First-principles data

Q: What does PBEsol+SOC give for TiCoF6 [Fm-3m, cubic]?
A: The net magnetic moment is 0.37 μB per atom.

Q: What does DFT (r2SCAN) give for MnBeO2 [I-42d, tetragonal] (remark: not the ground state)?
A: The net magnetic moment is 1.25 μB per atom.